- BaSrPb6 [Fm-3m]: r2SCAN E_form -0.46 eV per atom
- WSeTe, free-standing 2D crystal: HSE06 (remark: doubtful) ionization potential (IP) 5.67 eV
- MgS3 [P-421m]: PET-OMat-S (machine-learned potential) (remark: doubtful: it relaxed to a cell whose proportions differ from the given one's by over 8%) c44 0.91 GPa, Voigt-Reuss-Hill Poisson ratio ν_VRH 0.246
- ScGe2SbS5 [P3m1]: LDA (remark: doubtful) electron effective mass m* 0.78 m_0